interstitial C at the Σ9 (114)[1-10] symmetric tilt grain boundary in bcc Mo, one C atom per 0.21 nm² of boundary, pulled along its normal at 0 K with the lateral lattice held, 36-site bicrystal 4.5 Å across at its narrowest with boundaries 14 Å apart, strain counted from the clean bicrystal's length, tension positive / DFT (r2SCAN) / normal stress at 18% elongation 37.8 GPa / normal stress at 18.75% elongation 38.3 GPa
a perfect crystal of fcc Cu, pulled normal to (210) at 0 K with the lateral lattice held and no shear, in its smallest cell, which allows no slip, tension positive / DFT (r2SCAN) / normal stress at 0% elongation 0.0 GPa / normal stress at 3% elongation 5.9 GPa / normal stress at 6% elongation 10.5 GPa / normal stress at 9% elongation 14.3 GPa / normal stress at 12% elongation 17.1 GPa / normal stress at 15% elongation 19.2 GPa
Σ3 (111)[1-10] symmetric tilt grain boundary in bcc W, tension ⊥ GB, T = 0 K, fixed lateral cell, 30-site bicrystal, min. width 4.5 Å, GB–GB distance 14 Å, E_cut 450 eV, ε vs. clean bicrystal length, tension > 0 / DFT-PBEsol / normal stress at 0% elongation 0.5 GPa / normal stress at 3% elongation 11.7 GPa / normal stress at 6% elongation 21.3 GPa / normal stress at 9% elongation 29.3 GPa / normal stress at 12% elongation 35.2 GPa / normal stress at 15% elongation 39.6 GPa
Bi substituting for Al at the Σ7 (321)[-111] symmetric tilt grain boundary in fcc Al, GB coverage of one Bi atom per 0.30 nm², uniaxial strain along the GB normal at 0 K with no lateral strain, 52-site bicrystal supercell, shortest dimension 4.9 Å, 14 Å between GBs, zero strain at the solute-free bicrystal length, positive in tension / DFT-PBEsol / normal stress at 0% elongation -2.1 GPa / normal stress at 3% elongation 0.8 GPa / normal stress at 6% elongation 2.8 GPa / normal stress at 9% elongation 4.5 GPa / normal stress at 12% elongation 6.0 GPa
Σ5 (210)[001] symmetric tilt grain boundary in fcc Ir, tension ⊥ GB, T = 0 K, fixed lateral cell, 30-site bicrystal, min. width 3.9 Å, GB–GB distance 13 Å, E_cut 450 eV, ε vs. clean bicrystal length, tension > 0 / RPBE (remark: a rearranged structure's, as it has already given way in part) / normal stress at 7.5% elongation 25.4 GPa / normal stress at 8.25% elongation 27.2 GPa
fcc Ag Σ5(310)[001] symmetric tilt grain boundary with substitutional Ga, GB coverage of one Ga atom per 0.27 nm², uniaxial strain along the GB normal at 0 K with no lateral strain, 40-site bicrystal supercell, shortest dimension 4.1 Å, 13 Å between GBs, zero strain at the solute-free bicrystal length, positive in tension / DFT-PBEsol (remark: not fully relaxed) / normal stress at 15% elongation 7.1 GPa
perfect crystal of C11b WSi2, T = 0 K, pulled ⊥ (101), fixed transverse lattice, no shear, minimal cell (no slip possible), σ > 0 in tension / DFT-PBEsol / normal stress at 18% elongation 42.4 GPa / normal stress at 21% elongation 43.5 GPa / normal stress at 24% elongation 43.6 GPa / normal stress at 24.75% elongation 43.5 GPa / normal stress at 25.5% elongation 43.3 GPa / normal stress at 27% elongation 42.7 GPa
Tl substituting for Au at the Σ7 (321)[-111] symmetric tilt grain boundary in fcc Au, GB coverage of one Tl atom per 0.32 nm², uniaxial strain along the GB normal at 0 K with no lateral strain, 44-site bicrystal supercell, shortest dimension 5.1 Å, 12 Å between GBs, zero strain at the solute-free bicrystal length, positive in tension / DFT (r2SCAN) (remark: a rearranged structure's, as it has already given way in part) / normal stress at 9% elongation 4.7 GPa / normal stress at 12% elongation 6.4 GPa / normal stress at 13.5% elongation 6.8 GPa / normal stress at 14.25% elongation 5.7 GPa